NbW3S8 [Imm2], -2% biaxial strain in the (010) plane / r2SCAN+D3(BJ) / longest distance from S to its first shell of neighbours 2.438 Å / strain normal to the (010) plane 0.651 %
VSnS4 [Cmmm], at 2 GPa / GGA-PBEsol / longest distance from S to its first shell of neighbours 2.863 Å / change in volume -2.160 %
W3S5Se [Cm], +1% biaxial strain in the (001) plane / PBE+D3(BJ) / longest distance from S to its first shell of neighbours 2.418 Å / strain normal to the (001) plane -0.516 %
TlTaS3 [Pnma], +0.75% uniaxial strain along [100] / r2SCAN meta-GGA / longest distance from S to its first shell of neighbours 2.763 Å / mean transverse strain -0.279 %
demicheleite-(Br) (BiSBr), +3.6% strain applied along the [010] axis / r2SCAN+D3(BJ) / longest distance from S to its first shell of neighbours 2.750 Å / mean transverse strain -1.366 %
ordered WSe₁.₇₅S₀.₂₅ [Cm], (001)-plane biaxial strain: -1% / PBE+D3(BJ) / longest distance from S to its first shell of neighbours 2.412 Å / strain normal to the (001) plane 0.315 %
AgInSeS [I2₁2₁2₁] / GGA-PBE / longest distance from S to its first shell of neighbours 2.561 Å
AgHgAsS3 [Cc], -1.6% biaxial strain in the (010) plane / r2SCAN meta-GGA / longest distance from S to its first shell of neighbours 2.934 Å / strain normal to the (010) plane 1.277 %